Crystal, Symmetry, Case, Theory, Remark, Result
Zn2AuGaSe4, I-42m, -, PBEsol, -, heat of formation -0.48 eV atom⁻¹
Hf2PdC, Cmcm, -, SevenNet-l3i5 (machine-learned potential), -, heat of formation -0.81 eV atom⁻¹
KRbSe2O8F2, P1, -, PBEsol, -, atomic volume 16.9 Å^3/atom
La2Pt, Pnma, -, r2SCAN, -, atomic volume 28.9 Å^3/atom
Ca3LaPd4, P4/mmm, -, PBEsol, -, heat of formation -0.65 eV atom⁻¹
Ge5Si10C, P3m1, -, PBEsol, -, atomic volume 19.7 Å^3/atom
RaCaScBiO6, F-43m, -, LAK, -, atomic volume 14.9 Å^3/atom
Mn3Al2Si, Cmmm, -, r²SCAN+rVV10, -, heat of formation -0.34 eV atom⁻¹
bcc gallium, Im-3m, -, LDA, doubtful: it includes the strain energy of another functional's geometry, ΔE (vs. Pa-3 phase) 0.39 meV atom⁻¹
Zr5N4, R-3m, -, r2SCAN, -, density of states within about 0.2 eV of the Fermi energy 0.475 states/eV per atom
NaYIn2Br6, R3, -, PET-OMat-S (machine-learned potential), -, heat of formation -1.49 eV atom⁻¹
V2Al, I4/mmm, -, HSE06, -, second-order elastic constant C13 100.9 GPa; second-order elastic constant C33 252.0 GPa; second-order elastic constant C44 125.3 GPa; Poisson's ratio νH in the Hill approximation 0.240; polycrystalline longitudinal elastic wave velocity vl 7.705 km/s; transverse elastic wave velocity in the polycrystal 4.505 km/s
Au7Ge, Fm-3m, -, AM05, -, heat of formation 0.03 eV atom⁻¹
MnAl2GeO6, R3, -, HSE06, -, atomic volume 9.3 Å^3/atom
cubic cesium zirconium iodide, -, lattice fixed to that of Cs2UI6, HSE06, -, calculated lowest direct bandgap 2.749 eV
GdTe2, P4/nmm, +2% uniaxial strain along [001], N12-SX, -, calculated energy gap 0.00 eV
Sc3Fe2RuSi3, Amm2, -, PBEsol+DMFT, -, maximum PM-phase persistent d-shell moment 0.410 μ_B; largest instantaneous d-shell moment m_inst 1.762 μ_B; ratio of the quasiparticle effective mass to the band mass 1.525
Ti5Mo4, P-3m1, (10-10) in-plane biaxial strain of +2.4%, PET-OMat-S (machine-learned potential), -, "ΔE vs. the undeformed cell 3.996 meV atom⁻¹; average in-plane normal stress (+ tensile, − compressive) 1.419 GPa"
Zr4S2Se5Te, P3m1, (0001) in-plane biaxial strain of +0.75%, r²SCAN+D3(BJ), -, "density of states within about 0.4 eV of the Fermi energy 0.209 states/eV per atom; ΔE vs. the undeformed cell 1.156 meV atom⁻¹; average in-plane normal stress (+ tensile, − compressive) 1.014 GPa"
Sc5As4Se, I4/m, -, r2SCAN, -, atomic volume 20.6 Å^3/atom
Ga6AlAsSb6, Imm2, -, LDA, doubtful: it includes the strain energy of another functional's geometry, heat of formation -0.18 eV atom⁻¹
Pb5SnS5Te, P3m1, -, HSE06, -, calculated lowest direct bandgap 0.834 eV
RuAl2, Fddd, "ε = +3.6% along [010], all other strain components zero", sX-LDA, -, calculated lowest direct bandgap 1.358 eV
Sr2CaBN3, P4/mmm, -, r2SCAN, -, lattice parameter along the a axis 3.722 Å; c 8.395 Å; density ρ 3.829 g cm⁻³; ⟨dNN⟩ 1.979 Å